Calculated properties

Formula  Case  Functional  Remark  Result
cerium-doped HfO2 in the polar Pca2_1 phase, Ce on 6.25% of cation sites  stress-free, one quasi-random Hf30Ce2O64 cell, lowest unconstrained path found for polarization reversal in 32 formula units  r2SCAN+rVV10  -  volume per cation at the transition state 33.34 Å3; theoretical E_gap (at the transition state) 2.32 eV
polar orthorhombic (Pca21) HfO2  (111) film at +1% biaxial strain, uniform polarization reversal through the tetragonal structure  r2SCAN+rVV10  -  volume per cation at the transition state 33.34 Å3; theoretical E_gap (at the transition state) 5.25 eV
Pca21-phase HfO2 doped with 6.25% La and 6.25% Gd (cation-site basis) and containing 3.12% compensating O vacancies (O-site basis)  stress-free, one quasi-random Hf28La2Gd2O62 cell, uniform polarization reversal through the tetragonal structure  r2SCAN+rVV10  includes an atom's hop to another site; 4f levels left out  volume per cation at the transition state 34.02 Å3; theoretical E_gap (at the transition state) 4.39 eV
polar orthorhombic (Pca21) ZrO2 with Al on 6.25% of the cation sites and compensating vacancies on 1.56% of the O sites  (111) film at +1% biaxial strain, one quasi-random Zr30Al2O63 cell  r2SCAN+rVV10  -  cell volume per cation 33.90 Å3; mean polar off-site displacement of the anion sublattice from fluorite 0.219 Å; σ∥ (mean in-plane stress, tensile positive) 2.4 GPa
polar orthorhombic (Pca21) Hf0.5Zr0.5O2 with Ca on 9.38% of the cation sites and compensating vacancies on 4.69% of the O sites  stress-free, one quasi-random Zr15Hf14Ca3O61 cell, uniform polarization reversal with the polar and spacer layers swapping roles  r2SCAN+rVV10  a more distorted form of the stress-free polar phase is lower; includes an atom's hop to another site  volume per cation at the transition state 33.84 Å3; theoretical E_gap (at the transition state) 4.34 eV
silicon-doped wurtzite GaN (12.5% of the cation sites) with 4.17% compensating cation vacancies  stress-free, one quasi-random Ga40Si6N48 cell, lowest unconstrained path found for polarization reversal in 48 formula units  r2SCAN+rVV10  -  volume per cation at the transition state 22.29 Å3; axial ratio c/a of the saddle-point configuration 1.629; theoretical E_gap (at the transition state) 1.65 eV
Sn-doped orthorhombic Pbcn Hf0.5Zr0.5O2 with 6.25% of cation sites doped  stress-free, one quasi-random Hf15Zr15Sn2O64 cell  r2SCAN+rVV10  -  cell volume per cation 36.56 Å3
cerium-doped ZrO2 in the polar Pca2_1 phase, Ce on 12.5% of cation sites  (111) film at -2% biaxial strain, one quasi-random Zr28Ce4O64 cell  r2SCAN+rVV10  -  cell volume per cation 34.16 Å3; mean polar off-site displacement of the anion sublattice from fluorite 0.269 Å; σ∥ (mean in-plane stress, tensile positive) -7.2 GPa
polar orthorhombic (Pca21) ZrO2 with Gd on 6.25% of the cation sites and compensating vacancies on 1.56% of the O sites  clamped to the polar phase's (001) plane at +2% biaxial strain, in its own lowest orientation, one quasi-random Zr30Gd2O63 cell  r2SCAN+rVV10  -  cell volume per cation 35.11 Å3; σ∥ (mean in-plane stress, tensile positive) 5.6 GPa
HfO2 in the polar orthorhombic Pca2₁ phase with Al on 12.5% of the cation sublattice, layered by filling adjacent cation planes ⊥ b in turn, and charge-compensating vacancies on 3.12% of O sites  stress-free, Hf28Al4O62 cell  r2SCAN+rVV10  -  cell volume per cation 32.54 Å3; mean polar off-site displacement of the anion sublattice from fluorite 0.239 Å
AlN (wurtzite), Sc content 33.3% of cation sites  (0001) film at 0% biaxial strain, one quasi-random Al32Sc16N48 cell, uniform polarization reversal through the layered hexagonal structure  r2SCAN+rVV10  -  volume per cation at the transition state 20.64 Å3; axial ratio c/a of the saddle-point configuration 1.374; theoretical E_gap (at the transition state) 1.72 eV
zinc blende AlN doped with 16.7% La on the cation sites  stress-free, one quasi-random Al40La8N48 cell  r2SCAN+rVV10  -  cell volume per cation 23.64 Å3
polar orthorhombic (Pca21) ZrO2 with Ba on 3.12% of the cation sites and compensating vacancies on 1.56% of the O sites  clamped to the polar phase's (111) plane at +2% biaxial strain, in its own lowest orientation, one quasi-random Zr31BaO63 cell  r2SCAN+rVV10  -  cell volume per cation 34.99 Å3; σ∥ (mean in-plane stress, tensile positive) 5.7 GPa
wurtzite Al0.75Sc0.25N with Ga on 8.33% of the cation sites  (0001) film at -2% biaxial strain, one quasi-random Al32Sc12Ga4N48 cell, uniform polarization reversal through the layered hexagonal structure  r2SCAN+rVV10  -  volume per cation at the transition state 19.99 Å3; axial ratio c/a of the saddle-point configuration 1.465; theoretical E_gap (at the transition state) 2.24 eV
tetragonal (P42/nmc) ZrO2:Sb with Sb at a cation-site fraction of 12.5% and compensating V_O at an O-site fraction of 3.12%  stress-free, one quasi-random Zr28Sb4O62 cell  r2SCAN+rVV10  the tetragonal cell is distorted, and is tetragonal only on average  cell volume per cation 34.31 Å3
tetragonal (P42/nmc) HfO2 with Si on 3.12% of the cation sites and uncompensated vacancies on 3.12% of the O sites  stress-free, one quasi-random Hf31SiO62 cell  r2SCAN+rVV10  -  cell volume per cation 32.65 Å3
polar orthorhombic (Pca21) Hf0.5Zr0.5O2 with Lu on 12.5% of the cation sites and Ta on 12.5% of the cation sites  stress-free, one quasi-random Hf12Zr12Lu4Ta4O64 cell  r2SCAN+rVV10  -  cell volume per cation 33.54 Å3; mean polar off-site displacement of the anion sublattice from fluorite 0.287 Å
layered hexagonal (held flat) GaN with Sc on 16.7% of the cation sites  clamped to the wurtzite phase's (0001) plane at +2% biaxial strain, one quasi-random Ga40Sc8N48 cell  r2SCAN+rVV10  -  cell volume per cation 22.49 Å3; c/a ratio 1.445; σ∥ (mean in-plane stress, tensile positive) -9.9 GPa
Al0.67Sc0.33N (wurtzite), B content 8.33% of cation sites  (0001) film at -1% biaxial strain, one quasi-random Al28Sc16B4N48 cell  r2SCAN+rVV10  -  cell volume per cation 22.26 Å3; c/a ratio 1.551; mean dimensionless internal parameter, u 0.3979; σ∥ (mean in-plane stress, tensile positive) -3.0 GPa
polar o-Hf0.5Zr0.5O2 co-doped with cation-site Al (3.12%) and anion-site F (1.56%)  stress-free, one quasi-random Zr16Hf15AlO63F cell  r2SCAN+rVV10  -  cell volume per cation 33.44 Å3; mean polar off-site displacement of the anion sublattice from fluorite 0.270 Å
layered hexagonal GaN doped with 33.3 cat% Sc, held flat  clamped to the wurtzite phase's (0001) plane at -3% biaxial strain, one quasi-random Ga32Sc16N48 cell  r2SCAN+rVV10  -  cell volume per cation 24.87 Å3; c/a ratio 1.752; σ∥ (mean in-plane stress, tensile positive) -15.9 GPa
antipolar orthorhombic (Pbca) HfO2 with Y on 12.5% of the cation sites and compensating vacancies on 3.12% of the O sites, with the dopants filling adjacent cation planes in turn, normal to the polar phase's a axis  stress-free, Hf28Y4O62 cell  r2SCAN+rVV10  -  cell volume per cation 33.67 Å3
HfO2 (polar orthorhombic, No. 29) doped with La and Mo on 6.25% and 3.12% of the cation sites respectively  stress-free, one quasi-random Hf29La2MoO64 cell, uniform polarization reversal through the tetragonal structure  r2SCAN+rVV10  -  volume per cation at the transition state 33.95 Å3; theoretical E_gap (at the transition state) 2.44 eV
AlN (wurtzite), La content 33.3% of cation sites  (0001) film at 0% biaxial strain, one quasi-random Al32La16N48 cell  r2SCAN+rVV10  -  cell volume per cation 26.68 Å3; c/a ratio 1.599; mean dimensionless internal parameter, u 0.3830; σ∥ (mean in-plane stress, tensile positive) 0.0 GPa